Calculated properties

[HSE06 on r2SCAN+rVV10 geometries] Sn-substituted Pca2₁ Hf0.5Zr0.5O2, 6.25% of cation sites, (001)-oriented film at +2% epitaxial strain, biaxial, one Hf15Zr15Sn2O64 special quasirandom structure, uniform switching in which polar layers become spacers and vice versa (remark: not checked against measurements; the path passes a structure below both polar states; may be too low, as this method's own top may lie elsewhere): switching barrier = 2.8 meV per formula unit
[r2SCAN+rVV10] a 2-atom Co cluster on bare hexagonal La2O3(0001), lowest form found, unreacted with the surface (remark: this method missed its lab check): binding energy per atom against isolated adatoms (positive if bound) = 0.67 eV, energy to detach one atom as an isolated adatom = 1.35 eV, binding energy per atom against free atoms (positive if bound) = 2.44 eV
[r2SCAN] TaN (P-62m, hexagonal), cleavage along the (10-11) plane, ε-type structure, 0.53 Å gap at the cleavage plane, N-terminated top and bottom (remark: not checked against measurements; r2SCAN probably overstates the clean faces' magnetism): relaxed work of separation (both faces together, in the 1×1 cell) = 5.15 J/m², rigid work of separation (both faces together, unrelaxed) = 5.86 J/m², peak traction (in rigid separation) = 49.3 GPa, opening at the peak traction = 0.45 Å, rigid work of separation per broken bond = 1.70 eV
[r2SCAN] m-HfO2, C–Lu complex (C_O–Lu_Hf), +3 charge state, on the oxygen site with 3 hafnium neighbors between 2.04 and 2.14 Å (remark: such values missed their lab check): initial-state O 1s binding-energy shift from the perfect crystal (one atom 1.2 Å from the defect's centre) = 0.74 eV, initial-state O 1s binding-energy shift from the perfect crystal (one atom 2.0 Å from the defect's centre) = 0.43 eV, initial-state O 1s binding-energy shift from the perfect crystal (one atom 2.2 Å from the defect's centre) = 0.28 eV, initial-state O 1s binding-energy shift from the perfect crystal (one atom 2.8 Å from the defect's centre, the lower in value of 2 sorts there) = 0.39 eV, initial-state O 1s binding-energy shift from the perfect crystal (one atom 2.8 Å from the defect's centre, the higher in value of 2 sorts there) = 0.78 eV, initial-state O 1s binding-energy shift from the perfect crystal (one atom 3.0 Å from the defect's centre) = 0.26 eV
[r2SCAN] amorphous In-Ga-Zn oxide (In:Ga:Zn = 1:3:6), In atom (bonded to 6 O; 2.99 Å from the defect) at interstitial H (charge +1; as a hydroxyl; nearest metals Zn at 2.3 Å, Zn at 2.4 Å, Zn at 2.5 Å, Zn at 2.6 Å and In at 2.8 Å) (remark: such values missed their lab check, which had only other elements; a learned potential made the glass; includes a lasting rearrangement of the glass): quadrupole coupling C_Q of ¹¹⁵In = 187 MHz, field-gradient asymmetry η = 0.43
[r2SCAN+rVV10] (000-1) face of 4H-SiC with one H on each top C atom, after adsorbing 3.1 HCl units per nm², A = 0.98 nm² per surface cell (remark: a rebuilt layer, which a real surface needn't reach; from a provisional projection; on the hexagonally stacked one of this polytype's two terraces): mean Cl-Si ICOHP (added Cl bonded to 1 Si) = -7.29 eV, mean Cl-Si bond order ICOBI (added Cl bonded to 1 Si) = 0.87
[HSE06 ΔSCF on r2SCAN+rVV10 geometries] bare β-Si3N4(0001), O atom (bonded to C and Ti; one of 2 alike) of intact adsorbed Ti(OiPr)4, coverage 0.67 per nm² (remark: not checked against measurements; the surface is metastable, as it has a lower form): core-level O 1s binding-energy shift (relative to O bonded to C and Ti in gaseous Ti(OiPr)4) = 0.71 eV
[DD-PBE0 on HSE06 geometries] monoclinic ZrO2 (P2_1/c, monoclinic), Ga–Ta complex (Ga_Zr–Ta_Zr), charge +1, spin 1/2, about C1 symmetry, nucleus: Ga with 6 O at 1.91 to 2.15 Å, part of the defect, 2.15 Å from the atom with the most spin (remark: a lower, rearranged state exists): quadrupole coupling eQVzz/h of ⁶⁹Ga = 21.6 MHz, net spin on the atom (in its Voronoi cell) = -0.007 electrons
[ωB97M-V//ωB97X-D3(BJ)] the gas-phase protolysis Ta(CH3)3Cl2 + CH3SH → Ta(CH3S)(CH3)2Cl2 + CH4 (remark: this method missed its lab check on activation energies): activation enthalpy at 298 K (from separated reactants, singlet path) = 60.0 kJ/mol
[HSE06-D3(BJ)//r2SCAN+rVV10] H-passivated Si(001)-2×1, reaction GeCl4(g) + H* → GeCl3* + HCl(g) (exchange with a surface group; the two bonds swap partners) at a surface Ge atom next to Ge, lateral cell size 2.36 nm² (remark: not checked against measurements): adsorption energy before reaction (negative if bound) = -0.47 eV, reaction energy (from the separated reactants to the separated products) = -0.67 eV
[binary-encounter-Bethe (BEB) theory on Hartree-Fock orbitals with an ωB97M-V threshold] gaseous Ru(PF3)5, name: pentakis(trifluorophosphine)ruthenium (remark: not checked against measurements): total electron-impact ionization cross section at 10 eV = 0.229 Å², total electron-impact ionization cross section at 12 eV = 0.750 Å², total electron-impact ionization cross section at 15 eV = 1.66 Å², total electron-impact ionization cross section at 20 eV = 3.90 Å², total electron-impact ionization cross section at 30 eV = 11.8 Å², total electron-impact ionization cross section at 50 eV = 21.6 Å²
[RPBE] copper diffusion in the Al lattice (remark: the same calculation in r2SCAN missed its lab check): activation energy including any defect formation = 1.14 eV
[HSE06 ΔSCF on r2SCAN geometries] In-Ga-Zn oxide (amorphous, 2:1:2 metal atomic ratio), Ga atom (with a share of the trapped electrons; neighbours O at 1.86, 1.89 and 1.94 Å; nearest metal In at 2.69 Å; 1.48 Å from the defect) at an O vacancy with one H 3.2 Å away (charge -1; as H on metal; the missing O was bonded to 1 In, 1 Ga and 2 Zn; the metals nearest to the vacant site are Ga at 1.5 Å, In at 1.9 Å, Zn at 2.2 Å, In at 3.0 Å and In at 3.6 Å) (remark: not checked against measurements; a learned potential made the glass; metals trap two of the electrons, and in HSE06 such forms are almost never as stable as charge +1; without the cell's charged background, about 0.2 eV higher per unit of positive charge): core-level Ga 2p binding-energy shift (relative to its element's mean in the defect-free film) = -0.50 eV
[harmonic transition-state theory on r2SCAN+rVV10//rev-vdW-DF2] splitting of Al(CH3)F* into co-products AlF* and CH3* on the (111) face of platinum (remark: the same calculation in rev-vdW-DF2 missed its lab check on barriers; a bond is so stretched that an adsorbate may be little more than its pieces): log10 of the forward rate constant in s⁻¹ (200 °C) = 12.3, log10 of the forward rate constant in s⁻¹ (300 °C) = 12.3, log10 of the forward rate constant in s⁻¹ (400 °C) = 12.4
[LAK on r2SCAN geometries] In-Ga-Zn oxide (amorphous, 1:4:1 metal atomic ratio), O atom (bonded to 3 Ga at 1.87 to 1.93 Å), quenched structure 5, no defects (remark: such values missed their lab check; a learned potential made the glass): quadrupole coupling C_Q of ¹⁷O = 5.64 MHz
[r2SCAN with HSE06 band edges] Ga7AlAs8 (F-43m, cubic), substitutional Re on the Ga site (Re_Ga), ordered compound, not a random alloy, Wyckoff site 4a, 4 × As at d_avg = 2.46 Å (remark: a charge may not be stable): highest stable charge = 2 e
[HSE06] HfZrO4 (P-1), Pd on Hf's site, an ordered alloy, with the pure elements as reservoirs (remark: a hybrid suits this metal reservoir poorly; not checked against measurements): formation energy with Fermi level in mid gap = 10.45 eV, most stable charge with Fermi level in mid gap = -2 e, formation energy with Fermi level at valence band top (charge 0) = 11.21 eV, formation energy with Fermi level at valence band top (charge -1) = 13.50 eV, formation energy with Fermi level at valence band top (charge -2) = 15.90 eV, formation energy with Fermi level at valence band top (charge -3) = 20.14 eV
[ωB97X-D3(BJ)] the gas-phase ligand exchange WOF4 + BCl3 → WOClF3 + BCl2F: W-Cl distance (new bond in the first product) = 2.27 Å, W-Cl Mayer bond order (new bond in the first product) = 1.13, Hirshfeld charge on the W in the first product = 0.92 e, B-F distance (new bond in the second product) = 1.32 Å, B-F Mayer bond order (new bond in the second product) = 1.27, Hirshfeld charge on the B in the second product = 0.25 e
[r2SCAN molecular dynamics] adsorbate-free Rh(111), recoil ejection of Rh from the surface, one recoil event of 7.48 eV, momentum normal to the surface and toward the vacuum, outermost Rh held to the surface by 9 Rh–Rh bonds, 0.75 nm² cell at 0 K: force pulling the Rh back (at 145.73 fs) = 0.90 eV/Å, force pulling the Rh back (at 187.73 fs) = 0.40 eV/Å, force pulling the Rh back (at 241.73 fs) = 0.20 eV/Å
[PBEsol on r2SCAN geometries] Ti2AlN (P63/mmc), Sn on Ti's site (remark: not checked against measurements): solution energy (against bulk Sn and bulk Ti) = 3.97 eV
[PBEsol ΔSCF on r2SCAN+rVV10 geometries] amorphous InGaZnO4 surface with OH at an areal density of 6.9 nm⁻², surface O atom (bonded to Ga, Zn and In, and to In of the adsorbate; 2.0 Å below the adsorbate-free surface's top heavy atom) beside the adsorbed product of the step O-In(acac)2* + H2O → O-In(OH)(acac)* + Hacac (earlier: In(acac)3 binds at O-H and loses acac as Hacac), coverage = 0.86/nm2 (remark: its lab check passed, but had no case like this; one small patch, and a learned potential made the glass; the surface is metastable, as it has a lower form; the product may have lower forms): core-level O 1s binding energy (from the vacuum level of the adsorbate-free surface, calibrated to one measured line) = 535.13 eV, core-level O 1s binding-energy shift (relative to the substrate's own line) = 0.48 eV
[r2SCAN+rVV10] Ge_ad on free-standing ML 2H-MoSe2 (remark: such values missed their lab check): transition level above valence band (+2/+1) = 0.03 eV, transition level below conduction band (+2/+1) = 1.54 eV, transition level relative to the vacuum level (+2/+1) = -5.55 eV, transition level above valence band (+1/0) = 0.64 eV, transition level below conduction band (+1/0) = 0.93 eV, transition level relative to the vacuum level (+1/0) = -4.94 eV
[RPBE on rescaled r2SCAN geometries] NiSi (Pnma, orthorhombic), C-H complex (off-center substitutional C at the Ni site, interstitial H), MnP structure, 96-atom host supercell (remark: not checked against measurements; may include binding to the vacancy beside C; the interaction reaches far, so further shells and periodic images may matter; only an order of magnitude, with no vibrational entropy): log10 of the equilibrium pairing constant (the pairs' concentration over the product of the lone atoms', all per host atom, in dilute solution at 100 °C) = 13.6, log10 of the equilibrium pairing constant (the pairs' concentration over the product of the lone atoms', all per host atom, in dilute solution at 400 °C) = 7.7
[r2SCAN+rVV10] hydroxylated MgO(111) surface with 13.1 bridging OH groups per nm², N atom (bonded to 2 C and Hf) of intact adsorbed Hf(NMe2)4, coverage = 1.09/nm2: shortest bond length N-C = 1.44 Å, longest bond length N-C = 1.45 Å, bond length N-Hf = 2.08 Å, height above the adsorbate-free surface's top heavy atom = 4.8 Å